compound, space group, method, remark, semilocal-DFT surface bandgap [eV]
ZnAl2As2Te, No. 29, a search for surface states (r²SCAN), -, 2.03
InPO4, No. 31, a search for surface states (r²SCAN), -, 3.17
Cd3TeSe2, Fdd2, a search for surface states (r²SCAN+rVV10), may differ on a face or cut of like energy, 0.99